GGA-PBEsol predicts that La2TeSeO6F2 (P1) has an orientationally averaged effective hole mass (harmonic average) of 1.984 m_e, a G_VRH of 15.28 GPa, a Hill Young's modulus E_H of 38.71 GPa, an ω_max(Γ) of the simulation cell of 808.2 cm-1, a formation energy referenced to the P-1 phases of LaSeO3F and LaTeO3F of 0.835 meV per atom and a Poisson's ratio (Hill) of 0.267.
GGA-PBEsol gives Mg4N6NbTa (Cm, no. 8) an orientationally averaged effective hole mass (harmonic average) of 1.817 m_e, a G_VRH of 43.10 GPa, a Hill Young's modulus E_H of 114.9 GPa, an ω_max(Γ) of the simulation cell of 838.0 cm-1, a Poisson's ratio (Hill) of 0.333 and a longitudinal acoustic velocity (polycrystalline average) of 5.976 km s⁻¹.
r²SCAN gives InTaF6 (R-3) (remark: doubtful) an orientationally averaged effective hole mass (harmonic average) of 1.207 m_e.
TASK gives AsCs2Li4Sb (Pmm2, no. 25) (remark: doubtful) an orientationally averaged effective hole mass (harmonic average) of 0.519 m_e.
GGA-PBEsol gives Al2Ba3O9W (P-3m1, no. 164) (remark: doubtful) an orientationally averaged effective hole mass (harmonic average) of 1.284 m_e.
rev-vdW-DF2 gives K2SeSnTe (P2_1/m, no. 11) an orientationally averaged effective hole mass (harmonic average) of 0.421 m_e.
r²SCAN gives LiAuH2 (R-3m) an orientationally averaged effective hole mass (harmonic average) of 0.133 m_e.
GGA-PBEsol gives La2O6SrTi (R-3, no. 148) an orientationally averaged effective hole mass (harmonic average) of 1.535 m_e, a G_VRH of 47.88 GPa, a Hill Young's modulus E_H of 124.6 GPa, a C11 of 220.2 GPa and a C12 of 93.72 GPa.
mBJ gives SSe2TeZn4 (P3m1, no. 156) an orientationally averaged effective hole mass (harmonic average) of 0.401 m_e.
GGA-PBEsol gives ClCoO6Sr (P312, no. 149) an orientationally averaged effective hole mass (harmonic average) of 4.785 m_e, a G_VRH of 59.82 GPa, a Hill Young's modulus E_H of 153.7 GPa, a C11 of 261.9 GPa and a C12 of 102.9 GPa.
GGA-PBEsol predicts that Bi3IO4 (P4/mmm, no. 123) (remark: doubtful) has an orientationally averaged effective hole mass (harmonic average) of 2.761 m_e.
optB88-vdW predicts that SrPbSe2 (R-3m) has an orientationally averaged effective hole mass (harmonic average) of 0.336 m_e.
optPBE-vdW predicts that Ba4Bi4InTl3 (Cm, no. 8) has an orientationally averaged effective hole mass (harmonic average) of 0.501 m_e.
DFT-LDA gives Al4As3Ga2Sb3 (Pmm2, no. 25) an orientationally averaged effective hole mass (harmonic average) of 0.147 m_e.
r²SCAN predicts that BeS2Zn (P-4m2, no. 115) has an orientationally averaged effective hole mass (harmonic average) of 0.463 m_e.
HISS+SOC predicts that SrSn4Se2S3 (Imm2) (remark: doubtful) has an orientationally averaged effective hole mass (harmonic average) of 0.135 m_e.
AK13 gives AlAs2Ga3Sb2 (P3m1, no. 156) (remark: doubtful: the gap is so narrow that the bands may be inverted) an orientationally averaged effective hole mass (harmonic average) of 0.154 m_e.
r²SCAN predicts that AlFrS2 (C2/c, no. 15) has an orientationally averaged effective hole mass (harmonic average) of 2.030 m_e.
r²SCAN predicts that AsLiSr (P-6m2, no. 187) has an orientationally averaged effective hole mass (harmonic average) of 0.534 m_e.
DFT-LDA gives Al3Ga2P3Se3 (Pmm2, no. 25) an orientationally averaged effective hole mass (harmonic average) of 0.657 m_e and a formation energy referenced to the Pmm2 phases of Ga5P3Se3 and Al5P3Se3 of -6.353 meV per atom.
OFR2 predicts that Sr4SnS5 (R-3m) has an orientationally averaged effective hole mass (harmonic average) of 3.736 m_e.
r²SCAN predicts that As6Ga7N (I-4m2, no. 119) has an orientationally averaged effective hole mass (harmonic average) of 0.109 m_e.
DFT-LDA predicts that CaHf2O6Zn (Imm2, no. 44) has an orientationally averaged effective hole mass (harmonic average) of 1.156 m_e.
r2SCAN+rVV10 gives As3Co4S4Sb (P1, no. 1) (remark: doubtful) an orientationally averaged effective hole mass (harmonic average) of 0.533 m_e.